Computed values

| crystal | system | theory | remark | quadrupole coupling C_Q of ¹¹⁵In [MHz] |
|---|---|---|---|---|
| reduced-density amorphous InGaZnO<sub>4</sub> (ρ = 5.24 g cm⁻³) | In atom (bonded to 5 O at 2.10 to 2.25 Å), defect-free, quenched sample 1 | r2SCAN with semicore states | such values missed their lab check, which had only other elements; a learned potential made the glass | 261 |